Simulation summary

[rVV10] NbWS3Se (space group P3m1), P substituting for Se (site 1 of 2), 12.5% P: average DOS within approximately ±0.4 eV of the Fermi level = 0.492 states/eV per atom
[GGA-PBEsol] Ti4BN2 (space group Cmcm), As substituting for N, 1 in 12: average DOS within approximately ±0.4 eV of the Fermi level = 0.498 states/eV per atom
[GGA-PBEsol] ordered Ba0.5Sr0.5GaAl (space group #99), Ge atom occupying a Ga lattice site (Ge_Ga) (site 1 of 2), sublattice concentration 1/8: average DOS within approximately ±0.4 eV of the Fermi level = 0.398 states/eV per atom
[AM05] Ag1 Pt3 (space group #187), Au atom occupying an Ag lattice site (Au_Ag), sublattice concentration 1/9: average DOS within approximately ±0.4 eV of the Fermi level = 1.172 states/eV per atom
[r²SCAN] C4 Cr1 Hf4 Ti1 (space group #12), neutral N at an interstitial site (N_i), periodic cell with 30 atoms: average DOS within approximately ±0.4 eV of the Fermi level = 0.438 states/eV per atom
[GGA-PBEsol] In2AlN2As (space group Imm2), Hg substituting for In, 1 in 10: average DOS within approximately ±0.4 eV of the Fermi level = 0.086 states/eV per atom
[HSE06] Co1 Ni2 Si4 V2 (space group #156): average DOS within approximately ±0.4 eV of the Fermi level = 0.278 states/eV per atom, spin polarisation near the Fermi level = -30.94 %, largest on-site spin moment = 1.149 μB
[BEEF-vdW] MgSn3 (space group I4/mmm), neutral Mg vacancy, 32-atom cell: average DOS within approximately ±0.4 eV of the Fermi level = 0.542 states/eV per atom